Calculated properties

According to optB88-vdW, a neutral vacancy on the Mo sublattice in orthorhombic Pt₂MoSi₃ [Pmc2₁, #26] (24-site supercell) has a density of states N(E) averaged over approximately E_F ± 0.4 eV of 0.250 states/eV per atom.
According to SevenNet-0 (machine-learned potential), a neutral Al self-interstitial in trigonal AlIn₅N₆ [P3m1, #156] (36-atom simulation cell, with respect to the elemental phases) has a ΔE_f of 2.18 eV.